NiCu in P63/mmc; r²SCAN; mean on site force constant (Ni) 143 N/m; mean on site force constant (Cu) 148 N/m
Na3Ca3AlP4 in P6_3mc; r²SCAN; mean on site force constant (Na) 40 N/m; mean on site force constant (Ca) 72 N/m; mean on site force constant (Al) 172 N/m; mean on site force constant (P) 106 N/m